DFT results

AlN [P63mc], ordered alloy with S on 1 of 8 N sites, wurtzite structure, neutral Al8N7S cell of symmetry P3m1, in tension along [0001], other stresses relaxed by r2SCAN (remark: run without spin, though a magnetic state lies lower at the highest stress) => transverse strain along [21̄1̄0] at 1% tensile strain -0.2 %, transverse strain along [21̄1̄0] at 2.5% tensile strain -0.5 %, transverse strain along [21̄1̄0] at 5% tensile strain -0.8 %, transverse strain along [21̄1̄0] at 7.5% tensile strain -1.1 %, transverse strain along [21̄1̄0] at 10% tensile strain -1.3 %, transverse strain along [21̄1̄0] at 11.8% tensile strain -1.4 %
cubic CSi [F4̄3m], stretched along [110], otherwise unconstrained by r2SCAN => transverse strain perpendicular to the loading direction and to [001] at 1% tensile strain 0.1 %, transverse strain perpendicular to the loading direction and to [001] at 2.5% tensile strain 0.2 %, transverse strain perpendicular to the loading direction and to [001] at 5% tensile strain 0.3 %, transverse strain perpendicular to the loading direction and to [001] at 7.5% tensile strain 0.4 %, transverse strain perpendicular to the loading direction and to [001] at 10% tensile strain 0.6 %, transverse strain perpendicular to the loading direction and to [001] at 12.5% tensile strain 0.7 %
Si [Fd-3m], ordered alloy with Ga on 1 of 16 Si sites, neutral Si15Ga cell of symmetry F-43m, in tension along [111], other stresses relaxed by r2SCAN => transverse strain perpendicular to the loading direction and to [11̄0] at 15% tensile strain -2.1 %, transverse strain perpendicular to the loading direction and to [11̄0] at 17.5% tensile strain -2.1 %, transverse strain perpendicular to the loading direction and to [11̄0] at 20% tensile strain -2.3 %, transverse strain perpendicular to the loading direction and to [11̄0] at 22.5% tensile strain -2.5 %
cubic Al [Fm3̄m], uniaxial tension along [111] superimposed on a constant hydrostatic tensile stress of 2 GPa, other stress components relaxed, stress and strain relative to the hydrostatic state by r2SCAN (remark: past the first instability in r2SCAN) => transverse strain perpendicular to the loading direction and to [11̄0] at 17.5% tensile strain -2.7 %, transverse strain perpendicular to the loading direction and to [11̄0] at 20% tensile strain -2.9 %, transverse strain perpendicular to the loading direction and to [11̄0] at 22.5% tensile strain -3.1 %, transverse strain perpendicular to the loading direction and to [11̄0] at 25% tensile strain -3.2 %, transverse strain perpendicular to the loading direction and to [11̄0] at 27.5% tensile strain -3.3 %
PtAl2 [Fm-3m], fluorite-type structure, in tension along [100], other stresses relaxed by r2SCAN => transverse strain along [010] at 1% tensile strain -0.4 %, transverse strain along [010] at 2.5% tensile strain -1.0 %, transverse strain along [010] at 5% tensile strain -1.9 %, transverse strain along [010] at 7.5% tensile strain -2.8 %
orthorhombic TiSi₂ (titanium silicide) [Fddd], C54, lattice parameters b < a < c, under purely uniaxial tensile stress in the [110] direction by r2SCAN => transverse strain perpendicular to the loading direction and to [001] at 17.5% tensile strain 0.6 %
hexagonal Ru [P6₃/mmc], uniaxial tension along [21̄1̄0] superimposed on a constant hydrostatic pressure of 8 GPa, other stress components relaxed, stress and strain relative to the hydrostatic state by r2SCAN => transverse strain perpendicular to the loading direction and to [0001] at 13.8% tensile strain -4.0 %, transverse strain perpendicular to the loading direction and to [0001] at 15% tensile strain -4.5 %
hexagonal TaN (tantalum nitride) [P6̄m2], WC structure, under uniaxial tensile stress along [21̄1̄0] by r2SCAN => transverse strain along [0001] at 1% tensile strain -0.1 %, transverse strain along [0001] at 2.5% tensile strain -0.3 %, transverse strain along [0001] at 5% tensile strain -0.6 %, transverse strain along [0001] at 7.5% tensile strain -0.8 %, transverse strain along [0001] at 10% tensile strain -1.1 %, transverse strain along [0001] at 12.5% tensile strain -1.3 %
GaAs (gallium arsenide) [F4̄3m], ordered alloy with Ge substituting for 1 of 8 Ga atoms, F4̄3m Ga₇GeAs₈ cell, zero net charge, [111] tensile loading, transverse and shear stresses relaxed by r2SCAN => transverse strain perpendicular to the loading direction and to [11̄0] at 1% tensile strain -0.3 %, transverse strain perpendicular to the loading direction and to [11̄0] at 2.5% tensile strain -0.6 %, transverse strain perpendicular to the loading direction and to [11̄0] at 5% tensile strain -1.1 %, transverse strain perpendicular to the loading direction and to [11̄0] at 7.5% tensile strain -1.5 %, transverse strain perpendicular to the loading direction and to [11̄0] at 10% tensile strain -1.8 %, transverse strain perpendicular to the loading direction and to [11̄0] at 12.5% tensile strain -2.0 %
C [Fd3̄m], ordered alloy with Sn substituting for 1 of 16 C atoms, F4̄3m C₁₅Sn cell, zero net charge, [111] tensile loading, transverse and shear stresses relaxed by r2SCAN => transverse strain perpendicular to the loading direction and to [11̄0] at 1% tensile strain -0.2 %, transverse strain perpendicular to the loading direction and to [11̄0] at 2.5% tensile strain -0.6 %, transverse strain perpendicular to the loading direction and to [11̄0] at 3.8% tensile strain -0.9 %, transverse strain perpendicular to the loading direction and to [11̄0] at 4.4% tensile strain -1.0 %, transverse strain perpendicular to the loading direction and to [11̄0] at 5% tensile strain -1.2 %, transverse strain perpendicular to the loading direction and to [11̄0] at 5.6% tensile strain -1.4 %
Al2O3 [R-3c], corundum-type structure, in compression along [0001], other stresses relaxed by r2SCAN (remark: past the first instability in r2SCAN) => transverse strain perpendicular to the loading direction and to [21̄1̄0] at 24% compressive strain 7.2 %, transverse strain perpendicular to the loading direction and to [21̄1̄0] at 26% compressive strain 8.0 %, transverse strain perpendicular to the loading direction and to [21̄1̄0] at 28% compressive strain 9.0 %, transverse strain perpendicular to the loading direction and to [21̄1̄0] at 30% compressive strain 9.8 %
GaN (gallium nitride) [P6₃mc], ordered alloy with Be substituting for 1 of 8 Ga atoms, B4 parent lattice, cell formula Ga₇BeN₈, cell symmetry P3m1, total charge 0, tensile axis [0001], uniaxial stress conditions by r2SCAN => transverse strain along [21̄1̄0] at 9.7% tensile strain -1.4 %, transverse strain along [21̄1̄0] at 10% tensile strain -1.1 %, transverse strain along [21̄1̄0] at 12.5% tensile strain -1.1 %
trigonal O₂Si [P3₁21], α-quartz-type, [101̄0] compressive loading, uniaxial stress conditions by r2SCAN => transverse strain perpendicular to the loading direction and to [1̄21̄0] at 12% compressive strain 1.1 %, transverse strain perpendicular to the loading direction and to [1̄21̄0] at 14% compressive strain 1.5 %, transverse strain perpendicular to the loading direction and to [1̄21̄0] at 16% compressive strain 2.0 %, transverse strain perpendicular to the loading direction and to [1̄21̄0] at 18% compressive strain 2.6 %, transverse strain perpendicular to the loading direction and to [1̄21̄0] at 20% compressive strain 3.5 %, transverse strain perpendicular to the loading direction and to [1̄21̄0] at 22% compressive strain 5.1 %
InAs [F-43m], in tension along [111], other stresses relaxed by r2SCAN => transverse strain along [11̄0] at 1% tensile strain -0.2 %, transverse strain along [11̄0] at 2.5% tensile strain -0.5 %, transverse strain along [11̄0] at 5% tensile strain -1.0 %, transverse strain along [11̄0] at 7.5% tensile strain -1.4 %, transverse strain along [11̄0] at 10% tensile strain -1.7 %, transverse strain along [11̄0] at 12.5% tensile strain -1.9 %
tetragonal TaAl₃ intermetallic [I4/mmm], D022 structure, in tension along [110], other stresses relaxed by r2SCAN => transverse strain along [001] at 1% tensile strain -0.2 %, transverse strain along [001] at 2.5% tensile strain -0.5 %, transverse strain along [001] at 5% tensile strain -0.9 %, transverse strain along [001] at 7.5% tensile strain -1.4 %, transverse strain along [001] at 10% tensile strain -1.9 %, transverse strain along [001] at 12.5% tensile strain -2.4 %
hexagonal N₄Si₃ [P6₃/m], β-Si₃N₄ structure, uniaxial tensile stress along [21̄1̄0] by r2SCAN => transverse strain along [0001] at 1% tensile strain -0.1 %, transverse strain along [0001] at 2.5% tensile strain -0.3 %, transverse strain along [0001] at 5% tensile strain -0.5 %, transverse strain along [0001] at 7.5% tensile strain -0.6 %, transverse strain along [0001] at 10% tensile strain -0.7 %, transverse strain along [0001] at 12.5% tensile strain -0.8 %